Q: What does RPA, on RPBE's structures give for a (010)-oriented surface of wurtz-stannite Cu₂ZnSiS₄ (sites: 1)?
A: The ΔE_ads of CO at the RPA level is -0.50 eV.

Q: What does RPA, on RPBE's structures give for a (100)-oriented surface of LaPd₃S₄ (Pm3̄n, no. 223) (sites: 1)?
A: The ΔE_ads of CO at the RPA level is -2.22 eV.

Task: estimate the the study of adsorption in the RPA (on RPBE's orbitals and r2SCAN+rVV10's structures) result for a (001)-oriented surface of Ruddlesden–Popper Ba₃Sn₂O₇ (sites: 1).
Answer: ΔE_ads of CO at the RPA level -0.08 eV

Q: What does RPA, on RPBE's structures give for the (11-20) surface of ZnBeTe2 (R3m) (sites: 1) (remark: relaxed again to a volume 11% larger than its try's)?
A: The ΔE_ads of CO at the RPA level is -0.41 eV.

Task: estimate the RPA, on RPBE's structures result for a (0001)-oriented surface of LiIr₂Sn₂Ge₂ (R3̄m, no. 166) (sites: 2).
Answer: ΔE_ads of CO at the RPA level -0.51 eV

Q: What does RPA, on RPBE's structures give for a (001)-oriented surface of SrIr₄Al₂Si₂ (I4/mmm, no. 139)?
A: The ΔE_ads of CO at the RPA level is -0.53 eV.

Task: estimate the RPA, on RPBE's structures result for the (100) surface of Ba2PdGeSi2 (P21).
Answer: ΔE_ads of CO at the RPA level -0.18 eV

Task: estimate the RPA, on RPBE's structures result for a (021)-oriented surface of HfTi₅N₆ (C2/m, no. 12).
Answer: ΔE_ads of CO at the RPA level -1.97 eV

Q: What does RPA, on RPBE's structures give for a (100)-oriented surface of Ru₂TiAl (P4/mmm, no. 123) (sites: 2)?
A: The ΔE_ads of CO at the RPA level is -1.89 eV.

Task: estimate the the study of adsorption in the RPA (on RPBE's orbitals and r2SCAN's structures) result for a (101)-oriented surface of BiCuCl₄ (I4₁/a, no. 88) (sites: 1).
Answer: ΔE_ads of CO at the RPA level -0.60 eV

Task: estimate the RPA, on RPBE's structures result for a (010)-oriented surface of HfTiRuIr (Cmcm, no. 63) (sites: 2).
Answer: ΔE_ads of CO at the RPA level -1.22 eV

Task: estimate the the study of adsorption in the RPA (on RPBE's orbitals and r2SCAN's structures) result for the (111) surface of Cu2O (Pn-3m) (sites: 1).
Answer: ΔE_ads of CO at the RPA level -1.21 eV, ΔE_ads of H₂O at the RPA level -1.01 eV and CO adsorption energy minus H₂O adsorption energy in the random phase approximation -0.20 eV